DFT results

- In3Ga2P3As2 (Imm2), (010) surface, 6.1 Å film: PBE0 calculated smallest direct gap 1.914 eV
- Sn2Ge6TeSSe6 (Cm): r2SCAN mean electron effective mass 0.27 m_e
- CoFe (Imma, no. 74), (001) face, film 16.1 angstroms in thickness: PBE work function 4.9 eV
- MoNiSi (F-43m, no. 216), (110) face, film 4.0 angstroms in thickness: r2SCAN (remark: doubtful: it includes the strain energy of another functional's geometry) surface energy 2.0 J/m2
- CaI8Pb3 (P-3m1, no. 164), freestanding sheet, thickness 1 layer: HSE06@PBE electron affinity 3.3 eV
- CrAlO2Cl2 (Pmm2), sheet, 1 layer: rev-vdW-DF2 mean distance to the nearest neighbour 2.063 Å, height between the outermost atoms 5.057 Å, lattice constant a 3.156 Å, lattice constant b 3.770 Å
- GaAl4As5 (I-4), (100) surface, 4.5 Å film: PBE electron affinity 4.4 eV
- hcp Au (P63/mmc, no. 194), (0001) face, film 7.3 angstroms in thickness: LDA (remark: doubtful: it includes the strain energy of another functional's geometry) surface energy 1.6 J/m2; vs experimental value: Au (Fm-3m): mean surface energy = 1.39 J/m² (at melting point)
- F2Sr (Pnma, no. 62), (001) face, film 14.8 angstroms in thickness: revPBE calculated band gap 6.0 eV
- Pt2Se6Sn (C2/m, no. 12), freestanding sheet, thickness 1 layer: PBE+D3(BJ) electron affinity 4.4 eV
- GePtSiTi (Pmc21, no. 26), (010) face, film 19.6 angstroms in thickness: r2SCAN work function 4.8 eV
- ordered TiTa0.5Nb0.5Ru2 (P4/mmm, no. 123), neutral antisite Ru on the Ta sublattice (Ru_Ta), 32-atom supercell: RPBE density of states within about 0.4 eV of the Fermi level 0.782 states/eV per atom
- C5HfTa2V2 (Immm, no. 71), (010) face, film 4.4 angstroms in thickness: PBEsol work function 3.4 eV
- ScBS3 (I-4m2), Be substituting for B, 1 in 5: PBEsol (remark: doubtful) density of states within about 0.4 eV of the Fermi level 0.287 states/eV per atom
- AgGa2LiTe4 (I-4, no. 82), Mn replacing Ag (Mn_Ag), 1 out of 4: PBEsol net spin moment of the cell 4.074 μB, largest spin moment on one atom 3.680 μB
- NZr (P63/mmc, no. 194), neutral native N interstitial (N_i), 36-atom supercell: PBEsol density of states within about 0.4 eV of the Fermi level 0.253 states/eV per atom